MEAM (force field) run on Cr3 Fe1 (Cmcm), -2.4% biaxial strain in the (001) plane, other dimensions held finished: energy difference ΔE with respect to the unstrained lattice = 21.42 meV per atom, mean in-plane stress σ∥ (positive = tensile) = -12.96 GPa
PET-OMat-S (machine-learned potential) run on Ga1 Hf2 Ni4 Zn1 (P-3m1), -0.8% uniaxial strain along [1-100] finished: energy difference ΔE with respect to the unstrained lattice = 0.484 meV per atom, tension-positive uniaxial stress = -1.375 GPa
vdW-DF-cx run on Cu1 N2 P1 (I-42d), +0.8% biaxial strain in the (100) plane finished: energy difference ΔE with respect to the unstrained lattice = 1.161 meV per atom, mean in-plane stress σ∥ (positive = tensile) = 2.381 GPa
rVV10 run on C10H6Cl2N2O4 (P-1), +2% biaxial strain in the (001) plane finished: energy difference ΔE with respect to the unstrained lattice = 0.629 meV per atom, mean in-plane stress σ∥ (positive = tensile) = 0.423 GPa
MACE-MPA-0 (machine-learned potential) run on BaYAgSe3 (Cmcm), +2% biaxial strain in the (001) plane finished: energy difference ΔE with respect to the unstrained lattice = 6.157 meV per atom, mean in-plane stress σ∥ (positive = tensile) = 1.727 GPa
MACE-MPA-0 (machine-learned potential) run on SrAg3Al2 (P6/mmm), -3% uniaxial strain along [0001] finished: energy difference ΔE with respect to the unstrained lattice = 4.173 meV per atom, tension-positive uniaxial stress = -2.038 GPa
PET-OMat-S (machine-learned potential) run on Al3 Co1 Ti4 (Cm), -0.5% biaxial strain in the (001) plane finished: energy difference ΔE with respect to the unstrained lattice = 0.367 meV per atom, mean in-plane stress σ∥ (positive = tensile) = -0.733 GPa
OFR2 run on Sc4FeAl3 (P4/mmm), +1.6% biaxial strain in the (001) plane (remark: doubtful) finished: energy difference ΔE with respect to the unstrained lattice = 3.132 meV per atom
PBEsol run on C1 Cd1 N2 (R-3m), -2.4% biaxial strain in the (0001) plane, other dimensions held finished: energy difference ΔE with respect to the unstrained lattice = 9.552 meV per atom, mean in-plane stress σ∥ (positive = tensile) = -4.891 GPa
PET-MAD-S 1.6 (machine-learned potential) run on Nb2AlW12 (I4/m), +4.5% shear strain between [110] and [001] finished: energy difference ΔE with respect to the unstrained lattice = 11.52 meV per atom, τ_shear = 5.157 GPa
PET-OMat-S (machine-learned potential) run on SrMgAg2In2 (P-3m1), +0.5% biaxial strain in the (0001) plane finished: energy difference ΔE with respect to the unstrained lattice = 0.468 meV per atom, mean in-plane stress σ∥ (positive = tensile) = 0.579 GPa
MEAM (force field) run on Co3 Pt1 (Pm-3m), -2.4% biaxial strain in the (110) plane, other dimensions held finished: energy difference ΔE with respect to the unstrained lattice = 24.64 meV per atom, mean in-plane stress σ∥ (positive = tensile) = -13.90 GPa